Q: What does rev-vdW-DF2 give for PbS in #63 (remark: doubtful)?
A: The mean electron mass is 0.17 electron masses.
In the lab, PbS (Fm-3m) shows an electron mass of 0.16 m_e (300 K, n-type, 1-17e17 cm-3, apparent Faraday mass assuming spherical energy surfaces, Faraday rotation).

Task: estimate the PBEsol result for a free-standing 2D crystal of Sb2SeS2.
Answer: mean electron mass 0.19 electron masses